Computed values

Al₂Ir₆B (#225), (311)-oriented surface
functional: DFT-r2SCAN
surface energy σ: 2.36 J/m2

CIF₃ (trifluoromethyl iodide) (#64), (100)-oriented surface
functional: r²SCAN+rVV10
surface energy σ: 0.08 J/m2

Sn₂ZnCaAs₄ (#82), (100)-oriented surface
functional: r²SCAN+rVV10
surface energy σ: 0.57 J/m2

SnAc₃Se₂ (#164), (01-13)-oriented surface
functional: r²SCAN+rVV10
surface energy σ: 0.74 J/m2

Mg(OH)Cl (magnesium hydroxide chloride) (#186), (10-10)-oriented surface
functional: r²SCAN+rVV10
surface energy σ: 0.48 J/m2

AlCo₃Mn₂ (#65), (100)-oriented surface
functional: DFT-r2SCAN
surface energy σ: 2.42 J/m2

BiNb₅ (#65), (131)-oriented surface
functional: DFT-r2SCAN
surface energy σ: 1.70 J/m2

kusachiite (copper bismuthate), (001)-oriented surface
functional: r²SCAN+rVV10
surface energy σ: 0.65 J/m2

CoFe₂B₂ (#65), (111)-oriented surface
functional: DFT-r2SCAN
surface energy σ: 2.25 J/m2

SnCu₂Th₂ (#127), (111)-oriented surface
functional: DFT-r2SCAN
surface energy σ: 1.28 J/m2

PtLaSi₂ (#63), (150)-oriented surface
functional: DFT-r2SCAN
surface energy σ: 1.30 J/m2

Pt6AuZn5 (Immm), (001) surface
functional: DFT-r2SCAN
surface energy σ: 1.67 J/m2

CaNiN (P42/mmc), (102) surface, no spin
functional: DFT-r2SCAN
surface energy σ: 1.54 J/m2

VCdCuO₄ (#63), (010)-oriented surface
functional: r²SCAN+U
surface energy σ: 0.51 J/m2

Ag₂ReCl₆ (silver hexachlororhenate) (#148), (0001)-oriented surface
functional: r²SCAN+rVV10
surface energy σ: 0.16 J/m2

CdMgY (#189), (21-31)-oriented surface
functional: DFT-r2SCAN
surface energy σ: 1.11 J/m2

CuDyOSe (#129), (103)-oriented surface
functional: r²SCAN+rVV10
surface energy σ: 1.02 J/m2

SnNb (#194), (10-11)-oriented surface
functional: DFT-r2SCAN
remark: perhaps lowered by a distortion
surface energy σ: 0.27 J/m2

SnIn₂ (#12), (40-1)-oriented surface
functional: r²SCAN+rVV10
remark: perhaps lowered by a distortion
surface energy σ: 0.52 J/m2

PbSc₃O (#221), (110)-oriented surface
functional: r²SCAN+rVV10
surface energy σ: 1.21 J/m2

Rh₃Fe₁₃ (#123), (112)-oriented surface
functional: DFT-r2SCAN
surface energy σ: 2.56 J/m2

Ga₂S₃ (gallium sesquisulfide) (#166), (01-18)-oriented surface
functional: r²SCAN+rVV10
remark: perhaps lowered by a distortion
surface energy σ: 0.32 J/m2

AuHgSeF (#11), (100)-oriented surface
functional: DFT-r2SCAN
remark: perhaps lowered by a distortion
surface energy σ: 0.19 J/m2

GdCa₃Te₄ (#47), (001)-oriented surface
functional: DFT-r2SCAN
surface energy σ: 0.54 J/m2